Computed values

Ga2O3 in the amorphous state, Ga atom (bonded to 4 O at 1.80 to 1.89 Å) (the higher in coupling of 2 such), melt-quench model no. 7, without defects
functional: r²SCAN with semicore states
remark: such values missed their lab check; a learned potential made the glass; the sign means little, as η is near 1
quadrupole interaction constant C_Q of the ⁷¹Ga nucleus: 20.8 MHz

amorphous Ga-Zn oxide (Ga:Zn = 1:1), Ga atom (bonded to 5 O; to 4 O without the defect; 2.78 Å from the defect) at interstitial H (charge +1; as a hydroxyl; nearest metals Zn at 2.2 Å, Zn at 2.5 Å, Ga at 2.7 Å, Zn at 2.7 Å and Ga at 2.8 Å)
functional: LAK on r²SCAN geometries
remark: such values missed their lab check; a learned potential made the glass; includes a lasting rearrangement of the glass
quadrupole interaction constant C_Q of the ⁷¹Ga nucleus: 11.1 MHz

amorphous In-Ga oxide (In:Ga = 3:1), Ga atom (bonded to 4 O at 1.80 to 1.91 Å), defect-free, quenched sample 8
functional: r²SCAN with semicore states
remark: such values missed their lab check; a learned potential made the glass
quadrupole interaction constant C_Q of the ⁷¹Ga nucleus: -27.6 MHz

amorphous Ga-Zn oxide (Ga:Zn = 2:1), Ga atom (bonded to 4 O; 3.18 Å from the defect) at an O vacancy holding two H (charge +2; as one H on metal and a hydroxyl; the missing O was bonded to 2 Ga and 1 Zn; nearest metals Ga at 1.8 Å, Ga at 1.9 Å, Zn at 3.2 Å, Ga at 3.4 Å and Ga at 3.5 Å)
functional: HSE06 on r²SCAN geometries
remark: such values missed their lab check; a learned potential made the glass
quadrupole interaction constant C_Q of the ⁷¹Ga nucleus: 24.1 MHz

non-crystalline In–Ga–Zn oxide with [In]:[Ga]:[Zn] = 2:1:3, Ga atom (bonded to 4 O at 1.79 to 1.88 Å), melt-quench model no. 3, without defects
functional: r²SCAN with semicore states
remark: such values missed their lab check; a learned potential made the glass
quadrupole interaction constant C_Q of the ⁷¹Ga nucleus: -13.5 MHz

a-GaZnO (Ga:Zn = 5:1), Ga atom (bonded to 5 O at 1.83 to 2.05 Å) (the higher in coupling of 2 such), melt-quench model no. 8, without defects
functional: LAK on r²SCAN geometries
remark: such values missed their lab check; a learned potential made the glass
quadrupole interaction constant C_Q of the ⁷¹Ga nucleus: -15.8 MHz

a-InGaO (In:Ga = 1:5), Ga atom (bonded to 5 O; to 6 O without the defect; 2.85 Å from the defect) at an O vacancy holding two H (charge +2; as one H on metal and a hydroxyl; the missing O was bonded to 1 In and 2 Ga; nearest metals Ga at 1.8 Å, Ga at 1.9 Å, In at 2.3 Å, Ga at 3.1 Å and Ga at 3.3 Å)
functional: HSE06 on r²SCAN geometries
remark: such values missed their lab check; a learned potential made the glass
quadrupole interaction constant C_Q of the ⁷¹Ga nucleus: 31.3 MHz

non-crystalline In–Ga–Zn oxide with [In]:[Ga]:[Zn] = 1:2:1, Ga atom (bonded to 4 O; 3.21 Å from the defect) at interstitial H (charge -1; as H on metal; nearest metals Zn at 1.6 Å, Ga at 1.9 Å, Ga at 3.0 Å, Ga at 3.1 Å and Ga at 3.2 Å)
functional: LAK on r²SCAN geometries
remark: such values missed their lab check; a learned potential made the glass; usually not the lowest form at this charge
quadrupole interaction constant C_Q of the ⁷¹Ga nucleus: -10.1 MHz

a-InGaO (In:Ga = 1:2), Ga atom (bonded to 5 O at 1.86 to 2.06 Å) (the lower in coupling of 2 such), melt-quench model no. 8, without defects
functional: LAK on r²SCAN geometries
remark: such values missed their lab check; a learned potential made the glass
quadrupole interaction constant C_Q of the ⁷¹Ga nucleus: -14.7 MHz

a-InGaO (In:Ga = 1:1), Ga atom (neighbours O at 1.81, 1.83, 1.83 and 1.84 Å; nearest metal Ga at 3.10 Å; 2.43 Å from the defect) at interstitial H (charge +1; as a hydroxyl; nearest metals Ga at 2.4 Å, Ga at 2.5 Å, In at 2.6 Å, In at 2.6 Å and In at 2.7 Å)
functional: HSE06 on r²SCAN geometries
remark: such values missed their lab check; a learned potential made the glass; the sign means little, as η is near 1
quadrupole interaction constant C_Q of the ⁷¹Ga nucleus: -12.8 MHz
quadrupolar asymmetry: 0.99

non-crystalline In–Ga–Zn oxide with [In]:[Ga]:[Zn] = 1:4:1, Ga atom (bonded to 5 O; 3.52 Å from the defect) at an O vacancy (charge +2; the missing O was bonded to 1 In, 2 Ga and 1 Zn; nearest metals Ga at 1.9 Å, Zn at 2.2 Å, In at 2.3 Å, Ga at 2.4 Å and Ga at 3.5 Å)
functional: HSE06 on r²SCAN geometries
remark: such values missed their lab check; a learned potential made the glass; includes a lasting rearrangement of the glass
quadrupole interaction constant C_Q of the ⁷¹Ga nucleus: 25.2 MHz

non-crystalline In–Ga–Zn oxide with [In]:[Ga]:[Zn] = 3:2:1, Ga atom (bonded to 5 O; 3.79 Å from the defect) at an O vacancy (charge +2; the missing O was bonded to 2 In and 1 Ga; nearest metals Ga at 2.1 Å, In at 2.4 Å, In at 2.4 Å, In at 3.5 Å and Ga at 3.7 Å)
functional: r2SCAN
remark: such values missed their lab check; a learned potential made the glass
quadrupole interaction constant C_Q of the ⁷¹Ga nucleus: 24.5 MHz
quadrupolar asymmetry: 0.34